Calculated properties

compound; space group; system; method; calculated smallest direct gap [eV]
Al₂Ga₂NP₃; Cm; (010)-oriented surface, d_slab = 9.1 Å; LDA; 1.106